We ran ωB97M-V/SMD//B3LYP-D4 with 12 explicit outer waters plus a DLPNO-CCSD(T) correction found without them on the aqueous-phase complex formation step [RhCl2(H2O)4]⁺ + Cl⁻ ⇄ [RhCl3(H2O)3] + H2O (remark: the same calculation in ωB97M-V/SMD missed its lab check; the method's mean absolute error on like measurements is 2.3 log units) and found that its log10 of the stability constant at 25 °C is 3.1.
We ran HSE06 on r2SCAN geometries on an In atom (bonded to 5 O; 2.85 Å from the defect) at interstitial H (charge -1; as a hydroxyl; nearest metals Zn at 2.6 Å, In at 2.6 Å, In at 2.9 Å, In at 2.9 Å and In at 3.0 Å) in amorphous In-Ga-Zn-O (In:Ga:Zn = 2:1:2) (remark: such values missed their lab check, which had only other elements; a learned potential made the glass; it may ionize in a larger cell; metals trap two of the electrons, and in HSE06 such forms are almost never as stable as charge +1) and found that its C_Q(¹¹⁵In) is 197 MHz.
When a Zn atom (bonded to 5 O; to 4 O without the defect; 3.19 Å from the defect) at an O vacancy with one H 2.5 Å away (charge -1; as H on metal; the missing O was bonded to 3 In and 1 Ga; the metals nearest to the vacant site are Ga at 1.6 Å, In at 2.1 Å, In at 2.2 Å, In at 2.4 Å and In at 3.6 Å) in amorphous In-Ga-Zn-O (In:Ga:Zn = 10:1:1) is calculated with DFT-r2SCAN (remark: such values missed their lab check; a learned potential made the glass; the structure isn't a minimum in HSE06; metals trap two of the electrons, and in HSE06 such forms are almost never as stable as charge +1), the QCC C_Q for Zn-67 is 24.9 MHz and the electric field gradient asymmetry parameter is 0.60.
When intact adsorbed AlEt3 on clean AlN(10-10) (coverage 1.08 per nm²) is calculated with r2SCAN on r2SCAN+rVV10 geometries (remark: partly dissociated, with a bond stretched by over 18%; at best metastable, as a reacted form is lower), the change in vacuum level on adsorption (after minus before) is -0.51 eV.
We ran ωB97M-V/SMD//B3LYP-D4 on the second transition state in the aqueous cleavage of the Si-O bond of Si(OH)3-OH by HF2⁻ (2 further explicit waters, etchant at 1 mol/L, associative path; at this point: Si-O breaks and H transfer) and found that its Si–O(leaving group) Wiberg bond index is 0.34, its intrinsic atomic orbital partial charge on the central silicon atom is 1.93 e and its IAO partial charge of the leaving oxygen atom is -0.73 e.
When a H_i-Al_Ti pair in tetragonal TiSrO3 (charge 0, C1 but nearly Cs symmetry, local vibrational mode: the 2nd highest of 3, a bend or wag of H across its bond to O) is calculated with DFT-r2SCAN (remark: the perfect host has unstable modes in r2SCAN), the wave number within the harmonic approximation is 974 cm⁻¹.
When interstitial Re in Ti2CN [I41/amd] (an ordered alloy) is calculated with DFT-r2SCAN, the q_Bader(Re) is 0.64 e, the local magnetic moment on Re is 0 μ_B, the Ω_rel is 25.1 Å^3, the nearest Re–C separation is 1.90 Å, the nearest Re–N separation is 1.91 Å and the nearest Re–Ti separation is 2.09 Å.
When Fe on C's site in C [Fd-3m] (charge -1, spin 1/2, about C3v symmetry, nucleus: C with 4 C at 1.49 to 1.55 Å, 2.64 Å from the atom with the most spin, mean of 3 alike) is calculated with PBEsol on HSE06 geometries, the isotropic ¹³C hyperfine coupling constant is 16.5 MHz, the axial component b of the carbon-13 hyperfine tensor (A∥ = a + 2b) is 1.72 MHz and the Voronoi atomic spin population ρ is 0.020 electrons.